Computed values

1. CoNi$_{2}$O$_{4}$ spinel [Fd$\bar{3}$m, no. 227]: r2SCAN net moment 0.71 μB/atom